Calculated properties

Calculations on TbH3 in Fm-3m with PBE yield a G-modulus of 32 GPa and a tensile modulus of 87 GPa.
With r2SCAN, we obtain for AgCl₆Cs₂Y in Fm-3m, #225 a density of 3.64 g/cm3, an energy relative to competing phases of -16 meV per atom and a cohesive energy (E_coh) of 3.79 eV per atom.
Calculations on B₂OsY in Pnma, #62 (non-spin-polarized) with r2SCAN yield a density of 10.03 g/cm3, a cohesive energy (E_coh) of 6.78 eV per atom and an electronic density of states at the Fermi level N(EF) of 0.36 per eV per atom.
With r2SCAN, we obtain for indium oxyfluoride in P4₂/m, #84 a formation energy from the elements of -2.25 eV per atom.